Formula, Space group, System, Theory, Result
trigonal InGa2PSb2, P3m1, -, DFT (LDA), electronic density of states near the Fermi level (within about 0.2 eV) 0.089 states/eV per atom
orthorhombic Hf2Sn, Cmmm, -1% isotropic strain within the (100) plane, DFT-r2SCAN, electronic density of states near the Fermi level (within about 0.2 eV) 0.597 states/eV per atom; strain energy 1.862 meV/atom; average in-plane stress (tensile positive) -1.382 GPa
PbGeTe4, I422, -, DFT-r2SCAN, electronic density of states near the Fermi level (within about 0.2 eV) 0.129 states/eV per atom
monoclinic CuZr2, C2/m, -, optB86b-vdW, electronic density of states near the Fermi level (within about 0.2 eV) 1.022 states/eV per atom